DFT results

With r²SCAN+rVV10, we obtain for the molybdenum manganese arsenide MoMn7As6 [Cm] a volume of 16 Å³ per atom.
Calculations on NiRuO3(OH) [Pm] with r²SCAN+U yield a volume of 9 Å³ per atom.
With r²SCAN+rVV10, we obtain for NbVO4F2 [Pmn21] (no spin) a volume of 13 Å³ per atom.
With r²SCAN+U, we obtain for Li3CoRh2O6 [C2/m] a volume of 9 Å³ per atom.
Calculations on TaNi3CuZn2Al [P4/nmm] with r2SCAN meta-GGA yield a volume of 13 Å³ per atom.
Calculations on the zinc vanadium oxide Zn3VO5 [Cmcm] with r²SCAN+U yield a volume of 11 Å³ per atom.
Calculations on Mn2CrSbS6 [P1] with r²SCAN+rVV10 yield a volume of 20 Å³ per atom.
Calculations on ordered Hf0.5Zr1.5Re3Zn [P3m1] with r2SCAN meta-GGA yield a volume of 17 Å³ per atom.
Calculations on MgGeBi2 [R3m] with r²SCAN+rVV10 yield a volume of 29 Å³ per atom.
Calculations on C13Sb2H2Br6 [P-1] with r²SCAN+rVV10 yield a volume of 17 Å³ per atom.
Calculations on Mn2SiC [P6_3/mmc] with r2SCAN meta-GGA yield a volume of 11 Å³ per atom.
With r2SCAN meta-GGA, we obtain for the Li-Mn-Pd compound LiMn2Pd3 [I4_1/amd] a volume of 15 Å³ per atom.